With r2SCAN with a full core hole, we obtain for an O atom (of a hydroxyl; neighbours Zn at 2.06 Å (which has 4 O), Zn at 2.07 Å (4 O), Zn at 2.12 Å (4 O); H at 0.972 Å; 0.97 Å from the defect) at interstitial H (charge +1; as a hydroxyl; nearest metals Zn at 2.3 Å, Zn at 2.4 Å, Zn at 2.5 Å, Zn at 2.8 Å and In at 3.3 Å) in amorphous In-Zn oxide (In:Zn = 1:3) (remark: such values missed their lab check; a learned potential made the glass; includes a lasting rearrangement of the glass) a shift of the onset of the O K-edge absorption (relative to the same atom without the defect) of 1.88 eV and a shift of the centroid of the O K-edge absorption (relative to the same atom without the defect) of 0.46 eV.